Simulation summary

Crystal & Symmetry & Functional & Density of states within about 0.4 eV of the Fermi energy [states/eV per atom] & Energy relative to the composition-weighted average of Ti$_2$Sn and Hf$_2$Sn in their P63/mmc forms [meV/atom] \\
\hline
ordered Hf$_{1.75}$Ti$_{0.25}$Sn & C2/m & PBEsol & 0.695 & 23.25 \\